Calculated properties

* amorphous Ga0.7Al0.3O1.5 deposited on 4H-SiC: r²SCAN with hybrid band edges (remark: a learned potential made the glass; this method failed a lab check: barrier for electrons) electron barrier -0.506 eV